ferroelectric TaLiO3 in R3c, rhombohedral, Zr_Ta center, substitution level 1/8
functional: GGA-PBE
remark: doubtful: it includes the strain energy of another functional's geometry
substitutional energy: 1.52 eV

NbSiC2 in P3m1, trigonal, P_C center (next to 4 Si), substitution level 1/16
functional: GGA-PBE
substitutional energy: 0.26 eV

SiO2 in P1, B substituting for Si (site 3 of 4), 1 in 8
functional: revPBE
remark: doubtful: it includes the strain energy of another functional's geometry
substitutional energy: 3.09 eV

orthorhombic PtSi, Au_Pt center, substitution level 1/16
functional: SevenNet-0 (machine-learned potential)
substitutional energy: 1.55 eV

Re2MoSe4 in P1, triclinic, Ru_Re center (site 2 of 4), substitution level 1/8
functional: PET-OMat-S (machine-learned potential)
substitutional energy: 0.11 eV

CdZnSSe in P3m1, Cl substituting for S, 1 in 9
functional: BLYP+D3
remark: doubtful: it includes the strain energy of another functional's geometry
substitutional energy: 1.02 eV

HfSSe in P21/m, Cl substituting for S, 1 in 8
functional: revPBE
remark: doubtful: it includes the strain energy of another functional's geometry
substitutional energy: 0.06 eV

ordered Si0.5Ge0.5 in P-6m2, hexagonal, N_Ge center, doped at 1 in 18, biaxially strained by +0.8% in the (0001) plane
functional: GGA-PBE
remark: doubtful: it includes the strain energy of another functional's geometry
substitutional energy: 1.51 eV

NbTaZr2N4 in Pmm2, orthorhombic, Sb_Nb center, substitution level 1/4
functional: PET-OMAD-S (machine-learned potential)
substitutional energy: 5.64 eV

NiSi3P4 in Fmm2, orthorhombic, Tl_Si center (site 2 of 2), doped at 1 in 12, biaxially strained by +0.75% in the (110) plane
functional: r²SCAN
remark: doubtful: it includes the strain energy of another functional's geometry
substitutional energy: 1.70 eV

monoclinic HfO2 in P21/c, F substituting for O (4-fold site), 1 in 16
functional: r²SCAN
remark: doubtful
substitutional energy: 2.37 eV

Pt4TiZr3Si4 in Pm, monoclinic, Pd_Pt center (site 4 of 4), substitution level 1/8
functional: GGA-PBEsol
substitutional energy: 0.41 eV

AlSc2Y2N5 in R3m, rhombohedral, Hf_Y center (site 1 of 2), substitution level 1/6
functional: PET-OMAD-S (machine-learned potential)
substitutional energy: -1.11 eV

Cd3SSeTe in P1, triclinic, Sb_Te center (site 1 of 2), substitution level 1/4
functional: PBEsol+D3
remark: doubtful: it includes the strain energy of another functional's geometry
substitutional energy: 1.27 eV

Al6CuNi2Pt in P3m1, trigonal, Si_Al center (next to 6 Ni), substitution level 1/18
functional: LDA
remark: doubtful: it includes the strain energy of another functional's geometry
substitutional energy: 0.30 eV

Mo2SSe3 in P3m1, I substituting for S, 1 in 4
functional: PBE+D3(BJ)
substitutional energy: 1.71 eV

ZrSrBaGeO6 in F-43m, cubic, K_Ba center, substitution level 1/4
functional: PET-MAD-S 1.6 (machine-learned potential)
substitutional energy: 3.71 eV

GeSi2N4 in I-42d, tetragonal, Al_Si center, substitution level 1/8
functional: SevenNet-l3i5 (machine-learned potential)
substitutional energy: 0.66 eV

Zr2SnHfO6S2 in Fmm2, orthorhombic, Ti_Zr center, substitution level 1/4
functional: MACE-MPA-0 (machine-learned potential)
substitutional energy: 1.04 eV

tetragonal ZrO2, In_Zr center, substitution level 1/8
functional: PET-OMat-S+D3(BJ) (machine-learned potential)
substitutional energy: 7.84 eV

ordered Ge1.5Si1.5N4 in C2, monoclinic, Al_Si center (site 1 of 2), substitution level 1/6
functional: PET-OMat-S (machine-learned potential)
substitutional energy: 0.45 eV

GaAl3N4 in Pmc21, In substituting for Al (site 1 of 3), 1 in 12
functional: SevenNet-0 (machine-learned potential)
substitutional energy: 3.69 eV

WCrAl10 in P312, Zn substituting for Al (site 2 of 5), 1 in 30
functional: PET-OMAD-S (machine-learned potential)
substitutional energy: 0.49 eV

Mo4SeTe7 in P3m1, I substituting for Te (site 3 of 7), 1 in 21
functional: LDA
remark: doubtful: it includes the strain energy of another functional's geometry
substitutional energy: 0.12 eV

AlCuSi2O6 in C2/c, monoclinic, Ge_Al center, substitution level 1/4
functional: SevenNet-0 (machine-learned potential)
substitutional energy: 4.74 eV

defect chalcopyrite In2ZnSe4, Cd_In center (site 1 of 2), substitution level 1/10
functional: GGA-PBEsol
substitutional energy: 1.01 eV

BeGeAs2 in R3m, rhombohedral, Si_Ge center, substitution level 1/7
functional: PET-MAD-S 1.6 (machine-learned potential)
substitutional energy: -0.24 eV

GaAlAsSb in Pmm2, Pb substituting for Ga, 1 in 8
functional: LAK
remark: doubtful: it includes the strain energy of another functional's geometry
substitutional energy: 1.49 eV

berndtite (SnS2) in P-3m1, trigonal, P_S center, doped at 1 in 18, biaxially strained by +1.6% in the (0001) plane
functional: PBE+D3(BJ)
substitutional energy: 2.06 eV

Ti5WC6 in P-1, triclinic, Cl_C center (next to 4 Ti and 2 W), substitution level 1/18
functional: PET-MAD-S 1.6 (machine-learned potential)
substitutional energy: 0.98 eV

Ga3PAs2 in P3m1, C substituting for P, 1 in 4
functional: PET-OMAD-S+D3(BJ) (machine-learned potential)
substitutional energy: 2.59 eV

spinel NbZnLiO4, Ti_Nb center, substitution level 1/4
functional: GGA-PBEsol
substitutional energy: 1.54 eV